- reaction Ru(dmbd)(CO)3* + O* → Ru(CO)3* + CH3C(CH2)C(CH2)(CH3)O* on Ru(0001) precovered with 7.5 O per nm², 1.59 nm² cell, dmbd: 2,3-dimethylbutadiene: harmonic transition-state theory on RPBE//rev-vdW-DF2 (remark: an adsorbed state may be short-lived; the barrier may be too high, as the path starts above the reactants' lowest state; only an estimate, as no saddle converged; may be too fast, as any rise to the separated fragments isn't counted) log10 of the forward rate constant in s⁻¹ at 200 °C, per site at unit coverages -14.2, log10 of the forward rate constant in s⁻¹ at 300 °C, per site at unit coverages -9.4, log10 of the forward rate constant in s⁻¹ at 400 °C, per site at unit coverages -6.0
- the reaction MoO2F2* + H* → MoO2F* + HF* on Mo(110) precovered with 10.7 H per nm², 1.12 nm² cell: harmonic transition-state theory on rev-vdW-DF2 (remark: this method missed its lab check on clean surfaces' barriers; the barrier may be too high, as the path starts above the reactants' lowest state; only an estimate, as no saddle converged; may be too fast, as any rise to the separated fragments isn't counted) log10 of the forward rate constant in s⁻¹ at 200 °C, per site at unit coverages -6.3, log10 of the forward rate constant in s⁻¹ at 300 °C, per site at unit coverages -2.9, log10 of the forward rate constant in s⁻¹ at 400 °C, per site at unit coverages -0.4